{"compound": "monoclinic CNSCl", "space_group": "P2₁", "method": "r2SCAN+D4", "theoretical direct gap Eg^dir [eV]": 2.60}
{"compound": "orthorhombic NaMnHO", "space_group": "I2₁2₁2₁", "method": "hybrid DFT (HSE06)", "theoretical direct gap Eg^dir [eV]": 3.62}
{"compound": "orthorhombic vanadium(III) oxychloride", "space_group": "Pmmn", "method": "r2SCAN+U+rVV10", "theoretical direct gap Eg^dir [eV]": 1.62, "experiment": "band gap 2.0 eV (bulk)"}
{"compound": "orthorhombic TlHgAuTe₂", "space_group": "Pnma", "method": "hybrid DFT (HSE06)", "theoretical direct gap Eg^dir [eV]": 0.95}
{"compound": "Na2WO4", "space_group": "Fddd", "method": "hybrid DFT (HSE06)", "theoretical direct gap Eg^dir [eV]": 5.98}
{"compound": "trigonal LaAlTeO₆", "space_group": "P312", "method": "hybrid DFT (HSE06)", "theoretical direct gap Eg^dir [eV]": 5.75}
{"compound": "PdSBr", "space_group": "C2/m", "method": "hybrid DFT (HSE06)", "theoretical direct gap Eg^dir [eV]": 1.97}
{"compound": "HfMoO4(TeO3)", "space_group": "R3", "method": "hybrid DFT (HSE06)", "theoretical direct gap Eg^dir [eV]": 5.57, "theoretical Eg (with SOC) [eV]": 5.42}
{"compound": "orthorhombic TiGeTeSe₂", "space_group": "Pnma", "method": "hybrid DFT (HSE06)", "theoretical direct gap Eg^dir [eV]": 0.39}
{"compound": "KPbPS4", "space_group": "Pnma", "method": "hybrid DFT (HSE06)", "theoretical direct gap Eg^dir [eV]": 3.28}
{"compound": "trigonal CsPbBiBr₆", "space_group": "P312", "method": "hybrid DFT (HSE06)", "theoretical direct gap Eg^dir [eV]": 3.96}
{"compound": "hexagonal BaZn(BO₃)F", "space_group": "P6̄", "method": "hybrid DFT (HSE06)", "theoretical direct gap Eg^dir [eV]": 6.09, "density ρ [g/cc]": 4.86, "formation energy with respect to competing phases [meV per atom]": 15}